According to PET-OMat-S (machine-learned potential), cubic Ta₂MnFe [Fm3̄m] has an energy of formation of -0.2 eV per atom.
At the DFT-r2SCAN level, trigonal Fe₉AlGa₂ [P3̄m1] shows a density of 7.665 g/cm³, a mean distance to the nearest neighbour of 2.573 Å, a lattice constant a of 5.151 Å, a lattice constant c of 6.308 Å, a mean distance from Ga to its 12 nearest neighbours of 2.576 Å and a mean distance from Al to its 12 nearest neighbours of 2.575 Å.
At the DFT-PBEsol level, tetragonal Zr₃S [I4̄] shows a bulk modulus of 129 GPa.
According to DFT (LDA), a (112̄0)-oriented surface of trigonal MgPbSnSe₃ [P3m1] (slab thickness = 4.1 Å) has an electron affinity of 3.4 eV.
At the DFT-r2SCAN level, orthorhombic AgAlSeS [I2₁2₁2₁] shows a volume of 23 Å³ per atom.
According to DFT-r2SCAN, the point defect Cl_C in hexagonal YMnC₂ [P6₃/mmc] (on 1 of 16 sublattice sites) has a density of states within about 0.4 eV of the Fermi level of 0.322 states/eV per atom, a spin polarisation near the Fermi level of 19.50 %, a net spin moment of the cell of 21.36 μB and a largest spin moment on one atom of 3.005 μB.
According to DFT-PBEsol, Se substituting for S (site 4 of 4) in Nb6InS8 [P3] (6.25% Se) has a density of states within about 0.4 eV of the Fermi level of 0.338 states/eV per atom.
According to optB88-vdW, the point defect Tiᵢ⁰ in tetragonal TiPt₅P [P4/mmm] (supercell size: 28 atoms) has a density of states within about 0.4 eV of the Fermi level of 0.854 states/eV per atom.